DFT results

When orthorhombic TiIrRuCu (Pmmm) is calculated with GGA-PBEsol, the enthalpy of formation is -0.36 eV per atom.

When InAl2PSb2 (P3m1) is calculated with r²SCAN, the enthalpy of formation is -0.26 eV per atom.

When orthorhombic ScIr₂AgB₂ (Cmmm) is calculated with DFT-LDA (remark: doubtful: it includes the strain energy of another functional's geometry), the enthalpy of formation is -0.29 eV per atom.

When cubic NbOsAs (F4̄3m) is calculated with RPA@r²SCAN, the enthalpy of formation is -0.34 eV per atom.

We ran GGA-PBEsol on trigonal HfZr₃Sn₂N₂ (P3m1) and found that its enthalpy of formation is -1.25 eV per atom.

When rhombohedral InGa₄P₂Sb₃ (R3m) is calculated with AM05 (remark: doubtful: it includes the strain energy of another functional's geometry), the enthalpy of formation is -0.17 eV per atom.

When monoclinic Cs₃In₂I₅ (C2/m) is calculated with PET-MAD-S 1.6 (machine-learned potential), the enthalpy of formation is -1.36 eV per atom.

We ran GGA-PBEsol on cubic MnIrCo₄ (F4̄3m) and found that its enthalpy of formation is 0.11 eV per atom.

We ran HSE on rhombohedral In₃AlSb₂As₂ (R3m) and found that its enthalpy of formation is -0.29 eV per atom.

We ran GGA-PBEsol on Mg2AlGa3O8 (R-3m) and found that its enthalpy of formation is -2.41 eV per atom.

When YNiCuZn (R3m) is calculated with PET-OMat-S (machine-learned potential), the enthalpy of formation is -0.33 eV per atom.

When monoclinic HPbSeBr (C2/m) is calculated with rVV10, the enthalpy of formation is -0.56 eV per atom.

When monoclinic In₄PAs₃ (C2/m) is calculated with r²SCAN, the enthalpy of formation is -0.14 eV per atom.

We ran MS1 on rhombohedral PbHg₃ZnS₅ (R3m) and found that its enthalpy of formation is -0.25 eV per atom.

When AuCuIn2Te4 (I-4) is calculated with r²SCAN, the enthalpy of formation is -0.33 eV per atom.

When Cd4GeS5 (I4/mmm) is calculated with r²SCAN, the enthalpy of formation is -0.63 eV per atom.